rev-vdW-DF2//r2SCAN+rVV10 run on hydroxylated α-cristobalite SiO2(101) with 4.9 single silanols per nm², reaction O-Si(nPr)Cl2* + H2O → O-Si(nPr)Cl(OH)* + HCl (co-reactant's ligand exchange; following O-H* + Si(nPr)Cl3 → O-Si(nPr)Cl2* + HCl; the grafted Si is bonded to one O of the surface), 1.63 nm² cell (remark: not checked against measurements) finished: adsorption energy before reaction (negative if bound) = -0.54 eV, ΔE_rxn from the separated reactants to the separated products = -0.27 eV, reaction energy ΔE, separated reactants → separated products, at the most favorable site found = -0.33 eV, E_rxn with the gaseous product still adsorbed, relative to the separated reactants = -0.73 eV, energy cost of desorbing the gaseous product from the surface = 0.46 eV
rev-vdW-DF2 run on elementary step CH3CH(CH3)O* + * → CH3C(CH3)O* + H* on Mo(110) finished: C-H bond length in the transition state (breaking bond) = 1.57 Å, magnitude of the TS imaginary frequency with the slab atoms held fixed = 968 cm^-1, net charge on the adsorbate at the saddle point (Bader partitioning) = -0.81 e, ZPE(TS) − ZPE(reactant state) = -0.20 eV
HSE06 on r2SCAN geometries run on amorphous In-Zn oxide (In:Zn = 5:1), O atom (bonded to 3 In; 2.65 Å from the defect) at interstitial H (charge +1; as a hydroxyl; nearest metals In at 2.6 Å, In at 2.7 Å, In at 2.9 Å, In at 3.0 Å and In at 3.2 Å) (remark: such values missed their lab check; a learned potential made the glass) finished: ¹⁷O quadrupolar coupling constant C_Q = 5.43 MHz
ωB97M-V/C-PCM//B3LYP-D4 run on splitting of the silicon model compound Si(SiH3)2(OH)-SiH3 at the Si-Si bond by the HF2⁻ anion in water, 2 further explicit waters, etchant at 1 mol/L, associative path (remark: this method missed its lab check) finished: Gibbs free energy barrier at 25 °C (largest rise from the reactants or any preceding minimum) = 70.4 kJ/mol, log10 of the per-bond transition state theory rate in s⁻¹ at 25 °C in 1 M etchant = 0.5
optB88-vdW//rev-vdW-DF2 run on the reaction CH2C(O)CHCCHCH* → CH2C(O)CHCCHC* + H* on Rh(111) (remark: not checked against measurements) finished: reaction energy with each species adsorbed separately = 0.10 eV
rev-vdW-DF2 run on CH2CHC(O)CHCHCHC adsorbed on Ni(111) (remark: close to its periodic image, so may depend on the cell's size) finished: shortest C-Ni distance (adsorbate C, surface Ni) = 1.83 Å, shortest O-Ni distance (adsorbate O, surface Ni) = 1.92 Å, maximum C-C bond length within the adsorbate = 1.47 Å, r(C–O) within the adsorbate = 1.32 Å
LAK on r2SCAN geometries run on amorphous oxide with a metal composition of In:Ga:Zn = 3:1:2, O atom (bonded to 1 Ga and 2 Zn; to 1 Ga and 3 Zn without the defect; 2.60 Å from the defect) at an O vacancy (charge +2; the missing O was bonded to 1 In, 1 Ga and 2 Zn; nearest metals Zn at 2.0 Å, Zn at 2.3 Å, In at 2.6 Å, Ga at 2.6 Å and In at 3.3 Å) (remark: such values missed their lab check; a learned potential made the glass; the sign means little, as η is near 1) finished: ¹⁷O quadrupolar coupling constant C_Q = -3.96 MHz
r2SCAN+rVV10 run on clean Si(100) p(2×2) with asymmetric dimers, etch step (*Si)2(*SiI)SiI → the surface without it + SiI2(g) (SiI2 leaving, with its neighbour's I; once the site has reacted with 1 I2), 1.18 nm² cell (remark: this method missed its lab check on barriers; for the first to leave a perfect terrace; it's only for a move to another site; the saddle may be that of another motion) finished: energy barrier = 3.08 eV, reverse barrier from an intermediate = 0.54 eV, effective barrier including desorption, defined as the largest rise from any state to a later state = 5.69 eV
harmonic transition-state theory on rev-vdW-DF2 run on CHOH* → CH* + OH* step on the Ni-terminated (100) facet of δ-Ni2Si, indexed with b < a < c (remark: this method missed its lab check on barriers) finished: log₁₀ of the forward rate constant k_f (s⁻¹) at 200 °C = 3.6, log₁₀ of the forward rate constant k_f (s⁻¹) at 300 °C = 5.3, log₁₀ of the forward rate constant k_f (s⁻¹) at 400 °C = 6.4, log10 of the backward rate constant in site⁻¹ s⁻¹ at 300 °C and unit coverages = -0.9
LDA on r2SCAN+rVV10 geometries run on freestanding anatase-phase (I41/amd) TiO2 nanosheet with (100) faces and 8 cation layers, 2×1 cell, with 4 × (O replaced by NH) on each face per 72 Å² cell (remark: not checked against measurements; these methods wrongly put other TiO2 phases below rutile) finished: energy relative to the bulk rutile (P42/mnm) phase and free NH3 and H2O at 0 K = 431.7 meV per cation, bulk transformation energy from rutile (P42/mnm) to the polymorph from which the slab was cut = -35.8 meV per cation
PBE0-D3(BJ)//ωB97X-D3(BJ) run on the gas-phase dissociative ionization e⁻ + TeOF2 → TeOF + F⁺ + 2 e⁻ (remark: not checked against measurements) finished: thermodynamic energy threshold E_thr at 0 K = 21.39 eV
ωB97M-V//ωB97X-D3(BJ) run on gaseous Fe(CO)3(NH3), name: amminetricarbonyliron (remark: a ground state's spin is unsure) finished: energy change of the cation on relaxation from the neutral geometry = -0.76 eV
RPBE//r2SCAN+rVV10 run on amorphous-state AlOF, reaction Al* + 3 F* + Zn(C2H5)2(g) → Al vacancy + AlF2(C2H5)(g) + ZnF(C2H5)(g) at a top Al atom (originally bonded to 4 F and 2 O), in a rebuilt form of the surface, 1.39 nm² cell (remark: r2SCAN+rVV10 missed its lab check on which materials etch; one site of one small amorphous model) finished: energy change of the overall reaction per etched atom = 3.50 eV
optB88-vdW//rev-vdW-DF2 run on AlBrI2* → AlI2* + Br* on the Al-terminated Al3Ti(110) surface (remark: this method puts whole depositions too far uphill) finished: reaction energy with each species adsorbed separately = 0.04 eV
r2SCAN run on amorphous In-Ga-Zn oxide (In:Ga:Zn = 2:1:2), Zn atom (neighbours O at 1.89, 1.91, 1.94 and 2.01 Å; nearest metal Ga at 2.86 Å; 3.48 Å from the defect) at an O vacancy (charge +2; the missing O was bonded to 1 In and 3 Zn; nearest metals Zn at 1.8 Å, Zn at 2.7 Å, In at 3.1 Å, Zn at 3.5 Å and Ga at 3.6 Å) (remark: not checked against measurements; a learned potential made the glass; includes a lasting rearrangement of the glass; without the cell's charged background, about 0.2 eV higher per unit of positive charge; with the core hole its sign may differ) finished: initial-state Zn 1s core-level shift (CLS) from the mean Zn binding energy in the defect-free film = -0.88 eV, initial-state Zn 1s core-level binding energy shift relative to the same atom in the defect-free structure = -0.78 eV
r2SCAN + T-matrix and Boltzmann transport run on cubic BAs (F-43m), Zn on B's site, charge -1, no free-carrier scattering (remark: this method missed its lab check on dopants that give free carriers) finished: 300 K lattice thermal conductivity at a defect density of 1E17 cm-3 = 1420 W/(m·K), κ_L at 300 K with 1 × 10¹⁸ defects/cm³ = 1200 W/(m·K), lattice thermal conductivity (LTC) with 1 × 10^19 defects/cm^3 at T = 300 K = 554 W/(m·K), phonon thermal conductivity at 300 K and a defect density of 1 × 10²⁰ cm⁻³ = 158 W/(m·K), phonon heat conductivity for 1 × 10²¹ defects per cubic centimeter at 300 K = 56.1 W/(m·K)
PBEsol ΔSCF on r2SCAN+rVV10 geometries run on clean Ru(0001), N atom (bonded to C and N, and to Ru of the surface) of intact adsorbed 1,2,4-triazole, coverage 0.99 per nm² (remark: not checked against measurements) finished: core-level N 1s binding-energy shift (relative to N bonded to C and N in gaseous triazole, after adding the adsorbate-free surface's work function) = -1.72 eV
harmonic transition-state theory on optB88-vdW//rev-vdW-DF2 run on NO* dissociation to N* and O* on the Cu(111) surface (remark: the same calculation in rev-vdW-DF2 missed its lab check on barriers) finished: log₁₀ of the forward rate constant k_f (s⁻¹) at 200 °C = -3.3, log₁₀ of the forward rate constant k_f (s⁻¹) at 300 °C = -0.6, log₁₀ of the forward rate constant k_f (s⁻¹) at 400 °C = 1.3, log10 of the backward rate constant in site⁻¹ s⁻¹ at 300 °C and unit coverages = -1.4
r2SCAN+rVV10 run on dangling bond of N3≡Ga• type near the SiO2 interface with both polar faces of GaN, 0.7 Å into the GaN from interface 1, the Ga face, (0001), of GaN against SiO2, total charge 0, reaction: Ga-H + HF → Ga-F + H2 (remark: one path at one site in one model; the H2 is bound to the site; an end point may not be fully relaxed; the path dips below its end; not checked against measurements) finished: reaction energy (negative = exothermic) = -0.65 eV
scalar-relativistic r2SCAN run on neutral Y atom interacting with a neutral Te atom in vacuum, lowest electronic state found, spin-unrestricted finished: S² expectation value at an internuclear distance of 0.35 Å = 3.76, S² expectation value at an internuclear distance of 0.4 Å = 0.75, S² expectation value at an internuclear distance of 0.45 Å = 0.76, S² expectation value at an internuclear distance of 0.5 Å = 8.76, S² expectation value at an internuclear distance of 0.6 Å = 0.75, S² expectation value at an internuclear distance of 0.7 Å = 0.75
PBEsol run on single H adatom supported on a WSe2 monolayer sheet (remark: the same calculation in r2SCAN+rVV10 missed its lab check on barriers) finished: lowest hopping diffusion barrier = 1.241 eV
r2SCAN + T-matrix and Boltzmann transport run on sapphire (alumina), H_i, charge -1, no free-carrier scattering, 1e20 defects/cm³, averaged over directions (remark: this method missed its lab check on dopants that give free carriers; the defect's scattering is probably a little low) finished: LTC at 300 K with the defect modelled as massless and altering only the interatomic force constants = 33.9 W/(m·K)
optB88-vdW//rev-vdW-DF2 run on Sc(CH3C(CH2)CH3)Cl2(ad) → ScCl2(ad) + CH3C(CH2)CH3(ad) on Al3Sc(111) (Al/Sc termination) (remark: the same calculation in rev-vdW-DF2 missed its lab check; only an estimate, as no saddle converged) finished: energy barrier for the surface reaction from the adsorbed initial state = 0.53 eV
r2SCAN run on w-AlN:Sc with Sc at 16.7% of cation sites, (0001) film at +3% biaxial strain, one quasi-random Al40Sc8N48 cell (remark: the same calculation in r2SCAN+rVV10 missed its lab check) finished: basal-plane high-frequency permittivity ε_∞,11, 3 ∥ c = 4.65, electronic dielectric constant along [0001] = 4.87
r2SCAN+rVV10 run on isolated slab with 8 metal-atom layers built from bulk ferroelectric Pca21 ZrO2 in the (011) orientation, polar axis c, 1×2 cell, with 3 × (OH⁻ added on the positive face and H⁺ added on the negative face) per 76 Å² cell (remark: the same calculation in HSE06 missed its lab check; it may have no barrier to the lower form; sensitive to the arrangement of H; only metastable; the k-mesh can miss a band edge) finished: E_vac − E_VBM(bulk) at the positive polar surface = 6.60 eV, ionization energy (IE) from the bulk VBM at the face with negative polarization charge = 6.62 eV
LDA on r2SCAN geometries run on cadmium telluride (CdTe) (F-43m, no. 216), (111) ISF, with 10×10²⁰ free electrons per cm³ (remark: not checked against measurements) finished: fault energy per unit area = 26.0 mJ/m²
PBE0-D3(BJ)/SMD//B3LYP-D4 run on wet-etch step in which aqueous F⁻ breaks the Ge-O bond of the GeO2 cluster model Ge(OH)3-OGeH3, 3 further explicit waters, etchant at 1 mol/L, an alternative to the lowest path found, associative path (remark: this method missed its lab check) finished: Gibbs free energy barrier at 25 °C (largest rise from the reactants or any preceding minimum) = 71.7 kJ/mol
HSE06 on r2SCAN+rVV10 geometries run on the 180° domain wall on (100) in polar orthorhombic (Pca21) HfO2, with the tetragonal pattern kept and the polar layers in register (remark: not checked against measurements) finished: domain wall energy per unit area = 218.3 mJ/m², energy barrier for collective wall migration by one step (O remains in its cation tetrahedron) = 119.6 mJ/m²
r2SCAN on HSE06 geometries run on wurtzite zinc oxide, Ag_Zn, charge +1, spin 1, about Cs symmetry, nucleus: Ag with 4 O at 2.08 to 2.13 Å, part of the defect and with the most spin finished: Voronoi atomic spin population ρ = 0.535 electrons
HSE06 run on zinc-blende Si0.5Ge0.5, V_Ge, an ordered alloy, charge -3, spin 1/2, about C2v symmetry, nucleus: Ge with 4 Si at 2.40 to 2.47 Å, 2.47 Å from the atom with the most spin, mean of 4 alike (remark: a lower, rearranged state exists; the state is in doubt; the isotropic part lacks core polarization) finished: isotropic hyperfine coupling A_iso of the ⁷³Ge nucleus = -2.29 MHz, uniaxial part (A∥ − A_iso)/2 of the Ge-73 hyperfine tensor = -0.34 MHz
rev-vdW-DF2//r2SCAN+rVV10 run on MgF2(110) facet, reaction Mg* + 2 F* + 2 SiCl4(g) → Mg vacancy + MgCl2(g) + 2 SiFCl3(g) at a top Mg atom (originally bonded to 5 F), 1.58 nm² cell (remark: r2SCAN+rVV10 missed its lab check on which materials etch) finished: energy change of the overall reaction per etched atom = 4.19 eV
r2SCAN+rVV10 run on P21/c ZrO2 with 3.12% of the cations replaced by Sr and 3.12% by W, stress-free, one quasi-random Zr30SrWO64 cell finished: ⟨Z*⟩ of Sr = 2.62 e, ⟨Z*⟩ of Zr = 5.32 e, ⟨Z*⟩ of W = 6.83 e, ⟨Z*⟩ of O = -2.64 e